Calculations on AuIn3As2Te2 in P-4m2, #115 with PET-OMat-S (machine-learned potential) yield an incompressibility of 44 GPa.
Calculations on GeSSe in I212121, #24 with DFT-r2SCAN yield an incompressibility of 22 GPa.
With PET-OMAD-S (machine-learned potential), we obtain for HgZn4Te3S2 in P1 an incompressibility of 55 GPa.
With DFT-HSE06, we obtain for TaNi in P4/mmm, #123 an incompressibility of 220 GPa.
Calculations on W2SiP in P4mm, #99 with HSEsol yield an incompressibility of 274 GPa.
With DFT-HSE06, we obtain for LaCoIrGe2 in I-4m2 an incompressibility of 135 GPa.
Calculations on Pb2SrS3 in P-3m1 with DFT (LDA) yield an incompressibility of 64 GPa.
Calculations on HfZrCTe in P63mc, #186 with DFT-PBEsol yield an incompressibility of 152 GPa.